1. Pt2SnHfS8 (P2/m): rev-vdW-DF2 heat of formation -0.8 eV atom⁻¹
2. Hf2ZrN (Cmmm): r²SCAN V/N 18 Å³/atom
3. AlIn3As2Sb2 (Pmm2): r²SCAN (remark: doubtful: the gap is so narrow that the bands may be inverted) electron effective mass m* 0.03 m_e
4. Pb3P4 (P-43m): GGA-PBEsol lowest optical phonon frequency at Γ (imaginary shown as negative) 50.03 cm⁻¹